Relaxed structures from a DFT study of Al substituting for Ru at the coincidence interface of RuAl(110) with O-terminated α-quartz SiO2(0001)

They can include metastable forms and reference structures, such as a clean host or a free molecule. Learned potentials proposed many of the starting structures, and made any amorphous part.

A slab (Al67O72Ru65Si30, net moment 1.9 μB), relaxed in r2SCAN with the first 38 atoms held:
234
Lattice="0 8.4365 0 -14.9137 0 0 0 0 36.77" pbc="T T F"
Si -7.204 1.386 15.148
Si -12.244 1.448 15.185
Si -4.684 5.603 15.159
Si -9.737 5.685 15.162
Si -14.626 5.866 15.25
Si -2.287 1.564 15.309
O -5.94 1.934 15.997
O -3.353 5.96 16.013
O -13.342 0.714 16.137
O -10.944 1.733 16.104
O -10.786 4.905 16.141
O -5.75 5.009 16.231
O -13.321 6.007 16.181
O -8.534 6.11 16.173
O -8.107 0.61 16.287
O -1.005 1.626 16.315
O -3.445 1.168 16.419
O -0.766 5.387 16.441
Al -2.356 5.418 17.439
Al -5.171 1.172 17.478
Al -14.395 1.254 17.497
Ru -10.044 3.383 17.598
Ru -6.549 3.363 17.613
Al -11.093 0.989 17.743
Al -8.234 5.227 17.739
Al -11.251 5.661 17.727
Ru -9.485 7.542 17.656
Ru -12.856 7.611 17.681
Ru -3.693 7.573 17.708
Al -8.305 1.555 17.815
Ru -0.801 3.388 17.809
Al -14.129 5.356 17.78
Ru -6.838 7.683 17.772
Al -2.236 1.227 17.909
Ru -3.743 3.349 17.896
Al -5.337 5.646 17.859
Ru -0.823 7.485 17.901
Ru -12.723 3.238 17.984
O -13.851 2.838 6.516
O -3.94 2.79 6.52
O -1.363 6.989 6.504
O -8.907 2.719 6.586
O -11.407 6.955 6.597
O -6.419 6.984 6.591
O -14.807 1.983 7.496
O -4.861 2.013 7.595
O -12.311 6.102 7.625
O -2.321 6.218 7.551
O -9.785 1.904 7.669
O -7.321 6.194 7.673
Si -13.894 3.189 8.094
Si -8.885 3.176 8.137
Si -3.903 3.239 8.072
Si -6.386 7.44 8.142
Si -1.37 7.438 8.057
Si -11.425 7.354 8.165
O -2.023 0.367 8.548
O -9.603 4.502 8.648
O -4.53 4.609 8.582
O -12.162 0.229 8.694
O -7.046 0.357 8.651
O -14.597 4.505 8.655
O -2.671 2.876 9.045
O -12.681 2.799 9.082
O -7.62 2.885 9.101
O -10.179 7.028 9.141
O -5.139 7.108 9.112
O -0.158 7.074 9.058
Si -2.125 1.498 9.686
Si -14.579 5.692 9.74
Si -4.608 5.717 9.746
Si -12.166 1.428 9.768
Si -7.102 1.506 9.776
Si -9.632 5.644 9.784
O -10.678 1.659 10.346
O -13.098 5.897 10.348
O -0.686 1.807 10.356
O -8.163 5.869 10.413
O -3.164 5.987 10.425
O -5.652 1.75 10.451
O -3.145 0.978 10.83
O -8.156 1.051 10.916
O -5.642 5.191 10.874
O -13.168 1.052 10.992
O -10.643 5.182 10.966
O -0.664 5.326 10.96
Si -4.581 1.187 11.531
Si -9.639 1.252 11.515
Si -7.1 5.387 11.538
Si -14.644 1.339 11.579
Si -12.116 5.461 11.561
Si -2.138 5.508 11.582
O -5.073 8.215 12.143
O -0.334 0.001 12.245
O -7.546 3.987 12.212
O -2.606 4.081 12.176
O -10.071 8.3 12.214
O -12.646 4.135 12.306
O -9.653 2.457 12.59
O -12.093 6.668 12.631
O -4.419 2.253 12.74
O -14.619 2.487 12.719
O -7.03 6.535 12.671
O -2.111 6.603 12.781
Si -8.616 3.459 13.311
Si -3.534 3.455 13.337
Si -6.039 7.633 13.307
Si -11.106 7.739 13.321
Si -13.642 3.555 13.438
Si -1.216 7.783 13.425
O -6.902 0.408 13.913
O -11.974 0.524 13.895
O -4.505 4.581 13.928
O -9.375 4.741 13.912
O -14.522 4.74 14.098
O -2.161 0.431 14.164
O -7.92 2.687 14.529
O -5.181 6.995 14.502
O -10.321 7.054 14.542
O -12.827 2.853 14.633
O -2.596 2.951 14.567
O -0.221 7.22 14.566
Ru -6.722 1.249 19.7
Ru -12.732 1.353 19.65
Ru -3.725 5.442 19.712
Ru -9.727 5.492 19.739
Ru -0.828 5.544 19.744
Ru -0.731 1.232 19.796
Ru -9.743 1.259 19.778
Ru -3.823 1.293 19.781
Al -8.249 3.376 19.761
Al -5.33 3.401 19.845
Ru -12.698 5.441 19.761
Ru -6.784 5.498 19.775
Al -11.222 7.583 19.757
Al -5.241 7.585 19.8
Al -14.316 3.423 19.931
Al -11.106 3.402 19.916
Al -2.225 3.352 19.893
Al -14.134 7.593 19.856
Al -8.263 7.599 19.857
Al -2.345 7.637 19.879
Al -8.219 1.25 21.876
Al -14.176 1.267 21.918
Al -11.244 1.276 21.897
Al -5.293 1.275 21.904
Al -2.281 1.257 21.892
Ru -12.708 3.38 21.933
Ru -9.702 3.365 21.949
Ru -6.783 3.383 21.892
Ru -3.78 3.369 21.909
Al -14.208 5.49 21.898
Al -11.21 5.48 21.906
Al -8.262 5.502 21.903
Al -5.249 5.477 21.867
Al -2.289 5.493 21.912
Ru -12.693 7.592 21.9
Ru -9.749 7.602 21.913
Ru -6.744 7.588 21.918
Ru -3.791 7.596 21.918
Ru -0.774 7.594 21.912
Ru -0.793 3.374 21.971
Ru -12.717 1.24 24.047
Ru -9.733 1.281 24.023
Ru -6.757 1.266 24.015
Ru -3.775 1.263 24.001
Ru -0.783 1.261 24.01
Al -14.155 3.373 24.039
Al -11.249 3.375 24.046
Al -8.217 3.378 24.045
Al -5.292 3.372 23.991
Al -2.307 3.375 24.017
Ru -12.721 5.507 24.041
Ru -9.736 5.468 24.036
Ru -6.744 5.485 24.003
Ru -3.785 5.489 24.005
Ru -0.78 5.488 24.011
Al -14.214 7.593 24.03
Al -11.217 7.592 24.032
Al -8.266 7.592 24.027
Al -5.259 7.597 24.032
Al -2.266 7.591 24.018
Al -8.225 1.237 26.077
Al -14.226 1.286 26.115
Al -11.234 1.27 26.079
Al -5.255 1.26 26.118
Al -2.282 1.251 26.09
Ru -3.826 3.376 26.078
Ru -0.778 3.376 26.072
Al -14.222 5.463 26.116
Al -11.243 5.481 26.08
Al -8.215 5.514 26.074
Al -5.259 5.491 26.121
Al -2.283 5.499 26.09
Ru -6.744 7.595 26.128
Ru -3.738 7.593 26.12
Ru -6.804 3.375 26.191
Ru -9.832 7.592 26.236
Ru -0.726 7.592 26.202
Ru -12.634 3.373 26.291
Ru -9.692 3.378 26.254
Ru -12.761 7.594 26.278
Al -2.313 3.374 27.97
Ru -9.726 1.184 28.127
Ru -9.724 5.566 28.124
Al -5.213 7.594 28.144
Ru -12.711 1.387 28.222
Al -14.395 3.373 28.182
Al -5.252 3.375 28.169
Ru -12.713 5.361 28.226
Al -8.132 7.594 28.189
Al -2.25 7.592 28.239
Ru -6.749 1.276 28.252
Ru -3.732 1.268 28.314
Ru -0.832 1.264 28.257
Ru -6.75 5.475 28.253
Ru -3.733 5.481 28.315
Ru -0.831 5.483 28.258
Ru -8.359 3.374 28.434
Ru -10.948 3.376 28.503
Ru -14.098 7.593 28.475
Ru -11.456 7.591 28.482
Al -5.259 1.277 30.131
Al -5.26 5.477 30.131
Al -14.236 1.06 30.172
Al -11.129 1.149 30.206
Al -8.309 1.445 30.18
Al -2.22 1.978 30.216
Al -2.223 4.771 30.216
Al -8.31 5.301 30.179
Al -11.126 5.599 30.207
Al -14.236 5.691 30.173
Ru -9.561 7.592 30.223
Al -12.695 3.375 30.311

A slab (Al67O72Ru65Si30, net moment 1.3 μB), relaxed in r2SCAN with the first 38 atoms held:
234
Lattice="0 8.4365 0 -14.9137 0 0 0 0 36.77" pbc="T T F"
Si -7.204 1.386 15.148
Si -12.244 1.448 15.185
Si -4.684 5.603 15.159
Si -9.737 5.685 15.162
Si -14.626 5.866 15.25
Si -2.287 1.564 15.309
O -5.94 1.934 15.997
O -3.353 5.96 16.013
O -13.342 0.714 16.137
O -10.944 1.733 16.104
O -10.786 4.905 16.141
O -5.75 5.009 16.231
O -13.321 6.007 16.181
O -8.534 6.11 16.173
O -8.107 0.61 16.287
O -1.005 1.626 16.315
O -3.445 1.168 16.419
O -0.766 5.387 16.441
Al -2.356 5.418 17.439
Al -5.171 1.172 17.478
Al -14.395 1.254 17.497
Ru -10.044 3.383 17.598
Ru -6.549 3.363 17.613
Al -11.093 0.989 17.743
Al -8.234 5.227 17.739
Al -11.251 5.661 17.727
Ru -9.485 7.542 17.656
Ru -12.856 7.611 17.681
Ru -3.693 7.573 17.708
Al -8.305 1.555 17.815
Ru -0.801 3.388 17.809
Al -14.129 5.356 17.78
Ru -6.838 7.683 17.772
Al -2.236 1.227 17.909
Ru -3.743 3.349 17.896
Al -5.337 5.646 17.859
Ru -0.823 7.485 17.901
Ru -12.723 3.238 17.984
O -13.851 2.837 6.516
O -3.94 2.79 6.52
O -1.364 6.989 6.505
O -8.907 2.72 6.586
O -11.407 6.955 6.597
O -6.419 6.984 6.592
O -14.808 1.983 7.497
O -4.862 2.013 7.595
O -12.311 6.102 7.625
O -2.321 6.217 7.551
O -9.785 1.904 7.669
O -7.321 6.194 7.673
Si -13.894 3.189 8.094
Si -8.885 3.176 8.137
Si -3.903 3.239 8.072
Si -6.386 7.439 8.143
Si -1.37 7.437 8.057
Si -11.425 7.354 8.165
O -2.024 0.366 8.55
O -9.603 4.503 8.648
O -4.53 4.609 8.582
O -12.162 0.229 8.694
O -7.047 0.357 8.651
O -14.597 4.505 8.655
O -2.671 2.876 9.045
O -12.681 2.799 9.082
O -7.62 2.885 9.101
O -10.179 7.028 9.141
O -5.139 7.108 9.112
O -0.158 7.074 9.058
Si -2.125 1.498 9.686
Si -14.579 5.692 9.74
Si -4.608 5.717 9.746
Si -12.166 1.428 9.769
Si -7.103 1.506 9.776
Si -9.632 5.644 9.784
O -10.678 1.66 10.346
O -13.098 5.897 10.349
O -0.686 1.807 10.356
O -8.163 5.87 10.413
O -3.164 5.987 10.425
O -5.651 1.749 10.45
O -3.145 0.978 10.831
O -8.156 1.051 10.916
O -5.642 5.191 10.875
O -13.168 1.052 10.992
O -10.643 5.183 10.966
O -0.664 5.326 10.96
Si -4.582 1.187 11.531
Si -9.639 1.252 11.516
Si -7.1 5.387 11.538
Si -14.644 1.339 11.579
Si -12.116 5.461 11.561
Si -2.138 5.508 11.582
O -5.074 8.215 12.143
O -0.335 0.001 12.245
O -7.546 3.987 12.211
O -2.606 4.081 12.176
O -10.072 8.299 12.213
O -12.646 4.135 12.306
O -9.653 2.457 12.591
O -12.093 6.668 12.632
O -4.42 2.253 12.74
O -14.619 2.487 12.719
O -7.03 6.534 12.672
O -2.111 6.602 12.781
Si -8.616 3.459 13.312
Si -3.534 3.455 13.337
Si -6.039 7.633 13.307
Si -11.106 7.739 13.321
Si -13.642 3.555 13.438
Si -1.216 7.783 13.425
O -6.902 0.408 13.913
O -11.974 0.524 13.895
O -4.506 4.581 13.928
O -9.375 4.741 13.912
O -14.522 4.74 14.098
O -2.161 0.431 14.164
O -7.92 2.687 14.529
O -5.181 6.995 14.503
O -10.321 7.054 14.541
O -12.827 2.853 14.633
O -2.597 2.951 14.567
O -0.221 7.22 14.566
Ru -12.732 1.354 19.649
Ru -6.719 1.247 19.701
Ru -3.724 5.442 19.714
Ru -9.726 5.493 19.738
Ru -0.829 5.543 19.744
Ru -0.731 1.233 19.796
Ru -9.742 1.259 19.777
Ru -3.825 1.292 19.783
Al -8.247 3.376 19.759
Al -5.328 3.402 19.847
Ru -12.698 5.443 19.762
Ru -6.783 5.5 19.777
Al -11.223 7.584 19.751
Al -5.238 7.583 19.801
Al -14.316 3.424 19.931
Al -11.106 3.403 19.912
Al -2.226 3.352 19.894
Al -14.139 7.593 19.856
Al -8.26 7.599 19.856
Al -2.346 7.638 19.881
Al -14.178 1.266 21.92
Al -11.241 1.278 21.894
Al -8.216 1.251 21.873
Al -5.294 1.275 21.911
Al -2.283 1.258 21.894
Ru -12.708 3.381 21.931
Ru -9.7 3.365 21.942
Ru -6.781 3.382 21.895
Ru -3.777 3.369 21.914
Al -14.211 5.491 21.898
Al -11.206 5.477 21.902
Al -8.26 5.501 21.901
Al -5.25 5.475 21.873
Al -2.29 5.491 21.913
Ru -12.691 7.592 21.895
Ru -9.749 7.603 21.904
Ru -6.743 7.587 21.92
Ru -3.793 7.595 21.924
Ru -0.78 7.593 21.915
Ru -0.793 3.374 21.972
Ru -12.708 1.246 24.04
Ru -9.728 1.265 24.015
Ru -6.764 1.257 24.02
Ru -3.775 1.262 24.008
Ru -0.787 1.26 24.011
Al -14.166 3.373 24.037
Al -11.231 3.374 24.04
Al -8.219 3.378 24.03
Al -5.291 3.371 23.993
Al -2.293 3.374 24.029
Ru -12.713 5.5 24.031
Ru -9.731 5.484 24.028
Ru -6.75 5.494 24.007
Ru -3.784 5.487 24.011
Ru -0.785 5.488 24.012
Al -14.218 7.592 24.022
Al -11.215 7.592 24.021
Al -8.263 7.591 24.035
Al -5.265 7.596 24.047
Al -2.272 7.591 24.026
Al -14.235 1.283 26.099
Al -11.199 1.27 26.101
Al -8.258 1.254 26.114
Al -5.257 1.251 26.128
Al -2.275 1.254 26.101
Ru -9.716 3.375 26.146
Ru -6.757 3.372 26.13
Ru -3.808 3.374 26.075
Ru -0.76 3.375 26.109
Al -14.23 5.465 26.099
Al -11.209 5.477 26.1
Al -8.248 5.493 26.109
Al -5.261 5.496 26.13
Al -2.276 5.494 26.102
Ru -6.765 7.593 26.139
Ru -3.743 7.592 26.138
Ru -12.776 7.594 26.204
Ru -9.832 7.589 26.236
Ru -0.739 7.591 26.207
Ru -12.653 3.372 26.259
Al -2.313 3.373 27.983
Ru -12.723 1.324 28.158
Al -8.236 3.373 28.239
Al -5.225 3.373 28.154
Ru -12.726 5.423 28.158
Al -8.236 7.593 28.175
Al -5.259 7.593 28.16
Ru -9.735 1.271 28.261
Ru -6.771 1.286 28.287
Ru -3.738 1.261 28.317
Ru -0.819 1.253 28.281
Al -14.338 3.372 28.252
Ru -9.733 5.477 28.258
Ru -6.772 5.461 28.287
Ru -3.74 5.486 28.317
Ru -0.818 5.492 28.285
Al -2.255 7.59 28.259
Ru -11.047 3.376 28.442
Ru -14.086 7.592 28.432
Ru -11.467 7.589 28.428
Al -5.261 1.271 30.136
Al -5.262 5.475 30.136
Al -14.17 1.201 30.169
Al -2.241 1.973 30.221
Al -2.246 4.773 30.22
Al -14.169 5.545 30.172
Al -8.148 0.834 30.262
Al -11.271 1.31 30.285
Ru -12.819 3.373 30.259
Al -11.27 5.436 30.285
Al -8.147 5.913 30.262
Ru -9.873 7.591 30.328

A slab (Al67O72Ru65Si30, net moment 1 μB), relaxed in r2SCAN with the first 38 atoms held:
234
Lattice="0 8.4365 0 -14.9137 0 0 0 0 36.77" pbc="T T F"
Si -7.204 1.386 15.148
Si -12.244 1.448 15.185
Si -4.684 5.603 15.159
Si -9.737 5.685 15.162
Si -14.626 5.866 15.25
Si -2.287 1.564 15.309
O -5.94 1.934 15.997
O -3.353 5.96 16.013
O -13.342 0.714 16.137
O -10.944 1.733 16.104
O -10.786 4.905 16.141
O -5.75 5.009 16.231
O -13.321 6.007 16.181
O -8.534 6.11 16.173
O -8.107 0.61 16.287
O -1.005 1.626 16.315
O -3.445 1.168 16.419
O -0.766 5.387 16.441
Al -2.356 5.418 17.439
Al -5.171 1.172 17.478
Al -14.395 1.254 17.497
Ru -10.044 3.383 17.598
Ru -6.549 3.363 17.613
Al -11.093 0.989 17.743
Al -8.234 5.227 17.739
Al -11.251 5.661 17.727
Ru -9.485 7.542 17.656
Ru -12.856 7.611 17.681
Ru -3.693 7.573 17.708
Al -8.305 1.555 17.815
Ru -0.801 3.388 17.809
Al -14.129 5.356 17.78
Ru -6.838 7.683 17.772
Al -2.236 1.227 17.909
Ru -3.743 3.349 17.896
Al -5.337 5.646 17.859
Ru -0.823 7.485 17.901
Ru -12.723 3.238 17.984
O -13.851 2.839 6.516
O -3.94 2.79 6.52
O -1.364 6.989 6.505
O -8.907 2.719 6.586
O -11.407 6.955 6.597
O -6.419 6.984 6.592
O -14.807 1.983 7.496
O -4.861 2.014 7.595
O -12.311 6.102 7.625
O -2.321 6.218 7.552
O -9.785 1.904 7.669
O -7.321 6.194 7.673
Si -13.894 3.189 8.094
Si -8.885 3.176 8.137
Si -3.903 3.24 8.072
Si -6.386 7.44 8.143
Si -1.37 7.438 8.057
Si -11.424 7.354 8.165
O -2.024 0.367 8.549
O -9.603 4.503 8.648
O -4.53 4.609 8.582
O -12.162 0.229 8.693
O -7.047 0.357 8.651
O -14.597 4.506 8.655
O -2.671 2.877 9.045
O -12.681 2.799 9.082
O -7.62 2.885 9.101
O -10.179 7.028 9.141
O -5.139 7.108 9.112
O -0.158 7.074 9.058
Si -2.125 1.498 9.686
Si -14.579 5.693 9.74
Si -4.608 5.717 9.746
Si -12.166 1.428 9.768
Si -7.103 1.506 9.776
Si -9.632 5.644 9.783
O -10.678 1.659 10.346
O -13.098 5.897 10.349
O -0.686 1.807 10.356
O -8.163 5.87 10.413
O -3.164 5.987 10.425
O -5.652 1.749 10.45
O -3.145 0.978 10.831
O -8.156 1.051 10.916
O -5.642 5.191 10.874
O -13.168 1.052 10.992
O -10.643 5.182 10.966
O -0.664 5.326 10.961
Si -4.581 1.187 11.531
Si -9.639 1.252 11.516
Si -7.1 5.387 11.538
Si -14.644 1.339 11.579
Si -12.116 5.461 11.561
Si -2.138 5.508 11.582
O -5.073 8.215 12.143
O -0.335 0.001 12.245
O -7.546 3.987 12.212
O -2.606 4.081 12.176
O -10.071 8.3 12.213
O -12.646 4.135 12.306
O -9.653 2.457 12.59
O -12.093 6.668 12.632
O -4.419 2.253 12.74
O -14.619 2.487 12.719
O -7.029 6.535 12.671
O -2.112 6.603 12.781
Si -8.616 3.459 13.312
Si -3.534 3.455 13.337
Si -6.039 7.633 13.307
Si -11.106 7.739 13.321
Si -13.642 3.555 13.438
Si -1.216 7.783 13.425
O -6.902 0.408 13.913
O -11.974 0.524 13.895
O -4.506 4.581 13.928
O -9.375 4.741 13.912
O -14.522 4.74 14.098
O -2.161 0.431 14.164
O -7.92 2.687 14.529
O -5.181 6.995 14.503
O -10.321 7.054 14.542
O -12.827 2.853 14.633
O -2.597 2.951 14.567
O -0.221 7.22 14.565
Ru -12.731 1.353 19.648
Ru -6.721 1.247 19.701
Ru -3.725 5.444 19.715
Ru -9.725 5.491 19.739
Ru -0.831 5.543 19.742
Ru -0.731 1.234 19.794
Ru -9.741 1.259 19.778
Ru -3.823 1.291 19.784
Al -8.244 3.375 19.762
Al -5.327 3.401 19.847
Ru -12.698 5.442 19.76
Ru -6.784 5.499 19.777
Al -11.219 7.583 19.753
Al -5.241 7.584 19.804
Al -14.318 3.423 19.926
Al -11.104 3.402 19.91
Al -2.23 3.352 19.892
Al -14.135 7.593 19.856
Al -8.264 7.599 19.86
Al -2.347 7.638 19.879
Al -14.18 1.263 21.914
Al -11.24 1.278 21.895
Al -8.219 1.251 21.879
Al -5.293 1.274 21.909
Al -2.279 1.258 21.895
Ru -12.711 3.381 21.92
Ru -9.698 3.366 21.94
Ru -6.777 3.383 21.898
Ru -3.777 3.369 21.918
Al -14.213 5.494 21.892
Al -11.206 5.478 21.903
Al -8.263 5.502 21.907
Al -5.247 5.477 21.871
Al -2.288 5.491 21.914
Ru -12.687 7.592 21.897
Ru -9.751 7.603 21.918
Ru -6.745 7.587 21.922
Ru -3.791 7.596 21.921
Ru -0.781 7.594 21.912
Ru -0.795 3.374 21.966
Ru -12.716 1.26 24.031
Ru -9.735 1.275 24.028
Ru -6.758 1.267 24.02
Ru -3.769 1.265 24.007
Ru -0.781 1.27 24.01
Al -14.166 3.372 24.034
Al -11.238 3.374 24.019
Al -8.216 3.378 24.039
Al -5.286 3.371 24.007
Al -2.294 3.376 24.033
Ru -12.722 5.486 24.023
Ru -9.738 5.472 24.042
Ru -6.743 5.484 24.007
Ru -3.78 5.487 24.011
Ru -0.777 5.479 24.011
Al -14.21 7.593 24.004
Al -11.229 7.592 24.046
Al -8.259 7.59 24.033
Al -5.264 7.597 24.038
Al -2.268 7.59 24.016
Al -8.227 1.236 26.089
Al -14.211 1.269 26.132
Al -11.25 1.259 26.102
Al -5.259 1.263 26.116
Al -2.269 1.26 26.11
Ru -3.809 3.375 26.096
Ru -0.748 3.375 26.094
Al -14.207 5.48 26.132
Al -11.259 5.491 26.102
Al -8.217 5.513 26.085
Al -5.263 5.487 26.12
Al -2.27 5.489 26.109
Ru -6.748 7.594 26.146
Ru -3.749 7.592 26.119
Ru -0.778 7.592 26.13
Ru -12.625 3.374 26.238
Ru -9.685 3.376 26.194
Ru -6.811 3.374 26.206
Ru -12.748 7.594 26.163
Ru -9.803 7.591 26.247
Al -2.261 3.374 27.996
Ru -9.729 5.548 28.15
Ru -9.731 1.201 28.155
Al -14.236 3.372 28.168
Al -5.249 3.375 28.173
Al -8.132 7.593 28.233
Al -5.217 7.593 28.157
Al -2.279 7.592 28.221
Ru -12.719 1.257 28.262
Ru -6.748 1.287 28.26
Ru -3.741 1.274 28.297
Ru -0.806 1.254 28.336
Ru -12.722 5.489 28.265
Ru -6.749 5.463 28.264
Ru -3.74 5.474 28.296
Ru -0.805 5.493 28.334
Al -14.25 7.592 28.271
Ru -10.997 3.376 28.416
Ru -8.398 3.373 28.418
Ru -11.411 7.589 28.449
Al -5.248 1.281 30.136
Al -5.246 5.468 30.136
Al -8.299 1.386 30.181
Al -2.299 1.939 30.23
Al -2.301 4.807 30.23
Al -8.303 5.358 30.181
Ru -9.602 7.591 30.247
Al -11.174 1.211 30.279
Al -14.3 1.708 30.256
Ru -12.557 3.373 30.337
Al -14.304 5.033 30.258
Al -11.171 5.533 30.279
